Simulation summary

Calculations on trigonal Na$_{2}$Tl$_{3}$RhF$_{9}$ (P$\bar{3}$m1, #164) with r2SCAN yield an electron effective mass in the ab plane of 19 m_e and an electron effective mass along c of 12 m_e.
With r2SCAN+rVV10, we obtain for monoclinic CsLaTiS$_{4}$ (P2$_{1}$/m, #11) an electron effective mass along [010] of 1.3 m_e, an effective mass of electrons at an angle of 12° to the crystallographic c axis of 5.7 m_e and a conduction-band effective mass 12° off the bc-plane normal of 9.6 m_e.
With r2SCAN, we obtain for trigonal CaBiPuO$_{6}$ (P$\bar{3}$1c, #163) an electron effective mass in the ab plane of 13 m_e.
Calculations on rhombohedral K$_{2}$Sm$_{2}$IrO$_{7}$ (R$\bar{3}$c, #167) with r2SCAN yield an electron effective mass in the ab plane of 3.5 m_e and an electron effective mass along c of 16 m_e.
With r2SCAN+rVV10, we obtain for triclinic C$_{16}$H$_{18}$CuO$_{10}$ (P$\bar{1}$, #2) a m$_{e}$* at 15° from b of 30 m_e.
With r2SCAN, we obtain for orthorhombic MgZnO$_{2}$ (Pmc2$_{1}$, #26) a m$_{e}$* along a of 0.30 m_e, an electron effective mass along c of 0.31 m_e and an electron effective mass along [010] of 0.32 m_e.
With r2SCAN, we obtain for monoclinic Y$_{4}$N$_{2}$Te$_{2}$Se (C2/m, #12) an electron effective mass along [010] of 0.24 m_e, a m$_{e}$* (4° from [10$\bar{1}$]) of 1.4 m_e and an effective electron mass at 26° to the ab-plane normal of 4.9 m_e.
With r2SCAN, we obtain for tetragonal Fr$_{2}$AgF$_{8}$ (I4/mmm, #139) an electron effective mass in the ab plane of 24 m_e.